Computed values

## AgCuIn4 (P4/mmm, No. 123)
DFT (LDA) results
lowest zone-center optical phonon frequency (negative if imaginary): 71.15 cm⁻¹

## Ba2GeO4 (I4/mmm, No. 139), uniaxial strain ε = +2% along [001]
HISS results
lowest zone-center optical phonon frequency (negative if imaginary): 105.7 cm⁻¹

## Sc2YAl2N5 (R3m, No. 160)
DFT-PBEsol results
lowest zone-center optical phonon frequency (negative if imaginary): 112.6 cm⁻¹
mean κ_lat (T = 300 K): 7.694 W m⁻¹ K⁻¹
κL (⊥ c, 300 K): 8.296 W m⁻¹ K⁻¹
phonon thermal conductivity along the c-axis at 300 K: 6.490 W m⁻¹ K⁻¹
directionally averaged lattice thermal conductivity at 300 K without isotope scattering: 7.695 W m⁻¹ K⁻¹

## K3RbCu2Sb2 (Pm, No. 6)
MACE-MPA-0 (machine-learned potential) results
lowest zone-center optical phonon frequency (negative if imaginary): 44.86 cm⁻¹

## Hf2AlC (R3m, No. 160), using the Hf2GaC cell parameters
PET-OMAD-S (machine-learned potential) results
lowest zone-center optical phonon frequency (negative if imaginary): 138.9 cm⁻¹

## MgZn4Se4Te (Cm, No. 8)
DFT-PBEsol results
lowest zone-center optical phonon frequency (negative if imaginary): 50.59 cm⁻¹

## Mg7HgO8 (Cmmm, No. 65)
PET-OMAD-S (machine-learned potential) results
lowest zone-center optical phonon frequency (negative if imaginary): 79.82 cm⁻¹
mean κ_lat (T = 300 K): 4.919 W m⁻¹ K⁻¹
directionally averaged lattice thermal conductivity at 300 K without isotope scattering: 5.010 W m⁻¹ K⁻¹

## RuPtGaAl (F-43m)
DFT-HSE06 results
lowest zone-center optical phonon frequency (negative if imaginary): 165.6 cm⁻¹

## Ca2SeH2 (P-3m1)
optB88-vdW results
lowest zone-center optical phonon frequency (negative if imaginary): 146.5 cm⁻¹

## rock-salt MgSe, +1.5% (110) biaxial strain
DFT-PBEsol results
lowest zone-center optical phonon frequency (negative if imaginary): 161.3 cm⁻¹
mean electronic dielectric constant ε∞: 6.737
directionally averaged long-wavelength refractive index: 2.596
lab value: unstrained MgSe (rock salt, Fm-3m): refractive index = 2.44 (at 589 nm); unstrained MgSe (rock-salt, Fm-3m): electronic permittivity = 5.95

## LiZrRuAs (F-43m)
SevenNet-0+D3(BJ) (machine-learned potential) results
lowest zone-center optical phonon frequency (negative if imaginary): 94.69 cm⁻¹

## SnSi3 (Pmmn, No. 59)
PET-OMAD-S (machine-learned potential) results
lowest zone-center optical phonon frequency (negative if imaginary): 64.62 cm⁻¹